Simulation summary

| formula | space group | system | method | remark | surface energy γ [J/m^2] |
|---|---|---|---|---|---|
| Co<sub>7</sub>GeTi<sub>4</sub> | P-3m1, no. 164 | (10-11) surface | r²SCAN | - | 2.45 |
| Co<sub>2</sub>FePd<sub>3</sub> | P4/mmm, no. 123 | (001) surface | r²SCAN | - | 1.73 |
| Pd3Ga | P63/mmc | (10-10) surface | r²SCAN | - | 1.24 |
| KSrCaNF2 | P3m1 | (01-12) surface | r²SCAN | - | 0.46 |
| BeHg<sub>3</sub>Se<sub>4</sub> | I-42m, no. 121 | (101) surface | r2SCAN+rVV10 | - | 0.43 |
| As<sub>4</sub>MgZn | F222, no. 22 | (010) surface | r²SCAN | - | 0.58 |
| Al<sub>4</sub>BeNiO<sub>8</sub> | R-3m, no. 166 | (10-11) surface | r2SCAN+U | may be polar | 2.14 |
| NbRbTe<sub>2</sub> | P6<sub>3</sub>/mmc, no. 194 | (10-11) surface | r2SCAN+rVV10 | - | 0.46 |
| GaInSc<sub>4</sub> | P-6m2, no. 187 | (10-11) surface | r²SCAN | - | 1.44 |
| Sb<sub>2</sub>Se<sub>2</sub>Te | R3m, no. 160 | (01-18) surface | r2SCAN+rVV10 | - | 0.33 |
| Sr3Sn2O7 | Cmc21 | (100) surface | r²SCAN | - | 0.78 |
| As<sub>3</sub>Zr | P2<sub>1</sub>/m, no. 11 | (001) surface | r2SCAN+D4 | - | 0.28 |
| AgHZr | P4/nmm, no. 129 | (101) surface | r²SCAN | - | 1.52 |
| AgGaO<sub>4</sub>Zn<sub>2</sub> | I-42m, no. 121 | (101) surface | r²SCAN | - | 0.91 |
| yttrium oxytungstate | P2<sub>1</sub>2<sub>1</sub>2<sub>1</sub>, no. 19 | (120) surface | r²SCAN | - | 1.07 |
| Ni<sub>2</sub>SiZn<sub>3</sub> | Fd-3m, no. 227 | (331) surface, spin polarisation off | r²SCAN | - | 1.64 |